Computed values

PBEsol predicts that the band of the Si-O stretch of OH bonded to Si (mixed with the bend of OH bonded to Si; motion of the slab's own bonds; the lower in wavenumber of 2 such; 3 modes per cell) at the reacting site before the step Sn-O-H* + HfCl4 → Sn-O-HfCl3* + HCl (earlier: SnCl4 binds at O-H and loses Cl as HCl, then H2O replaces the grafted group's Cl with OH, releasing HCl (three times)) on α-cristobalite SiO₂(101) slab bearing 4.9 single silanols (≡Si-OH) per square nanometer of surface (cell area 1.6 nm²) (remark: not checked against measurements; rough, from few k-points) has an IR intensity per cell summed over both in-plane directions of 470 km/mol.
r2SCAN+rVV10 gives the band of the antisymmetric N-H stretch of NH2 bonded to Hf (3 modes per cell) at the reacting site after the step N-HfCl(NH2)2* + NH3 → N-Hf(NH2)3* + HCl (earlier: HfCl4 binds at N-H and loses Cl as HCl, then NH3 replaces the grafted group's Cl with NH2, releasing HCl (twice)) on β-Si₃N₄(0001) with 6.0 NH₂/nm² and 6.0 NH/nm² (cell area 1.5 nm²) (remark: not checked against measurements; the product may have lower forms) a surface-normal component of the infrared intensity per cell of 0.0 km/mol.
PBEsol gives the band of the O-H stretch of weakly hydrogen-bonded OH bonded to Ga (one mode per cell) at the reacting site before the step O-H* + O-SiH2(NHtBu)* → (O)2SiH2* + tBuNH2 (earlier: SiH2(NHtBu)2 binds at O-H and loses NHtBu as tBuNH2) on amorphous InGaZnO₄ slab bearing 6.9 OH per square nanometer of surface (cell area 1.2 nm²) (remark: not checked against measurements; one small patch, and a learned potential made the glass; rough, from few k-points) an IR intensity per cell summed over both in-plane directions of 160 km/mol.
r2SCAN+rVV10 predicts that the band of the rock of PH2 bonded to Si (one mode per cell) at the reacting site after the step PH3(g) → PH2* + H* (at an adatom and the nearest rest atom (bare Si and bare Si)) on clean Si(111)-2×2 with adatoms (1.5 nm² cell) (remark: not checked against measurements; the product may have lower forms) has a surface-normal component of the infrared intensity per cell of 0.0 km/mol.